Simulation summary

HSE06 run on β-silicon nitride (space group P63/m), defect pair of C at the Si position and O in an interstitial position, charge -1, spin 1/2, about C1 symmetry, nucleus: N with 3 Si at 1.73 to 1.75 Å, 2.75 Å from the atom with the most spin (remark: this charge is never the stable one) finished: isotropic ¹⁴N hfcc = 3.53 MHz, nitrogen-14 anisotropic hyperfine parameter (A∥ − a)/2 = 1.70 MHz, ¹⁴N nuclear quadrupole coupling constant = -2.32 MHz, EFG asymmetry (Vxx − Vyy)/Vzz = 0.09, ∫(ρ↑ − ρ↓) dV over the atom's Voronoi cell = 0.027 electrons, s-orbital spin population in the atom's PAW sphere = 0.002 electrons
HSE06 run on GaN (gallium nitride), vacancy on the Ga sublattice, charge 0, spin 3/2, about C3v symmetry, nucleus: N with 3 Ga at 1.92 Å, with the most spin, mean of 4 alike finished: isotropic ¹⁴N hfcc = 12.7 MHz, nitrogen-14 anisotropic hyperfine parameter (A∥ − a)/2 = 10.5 MHz, ¹⁴N nuclear quadrupole coupling constant = 3.00 MHz, EFG asymmetry (Vxx − Vyy)/Vzz = 0.03, ∫(ρ↑ − ρ↓) dV over the atom's Voronoi cell = 0.677 electrons, s-orbital spin population in the atom's PAW sphere = 0.022 electrons